DFT results

1. ScMnCoGe2 [I-4m2]: r2SCAN meta-GGA ρ × λ (worst axis) 19.2 ×10⁻¹⁶ Ω m², charge-current spin polarization Pj 51 %
2. NdNiGe3 [Cmmm, orthorhombic]: r2SCAN meta-GGA ρ × λ (worst axis) 55.6 ×10⁻¹⁶ Ω m²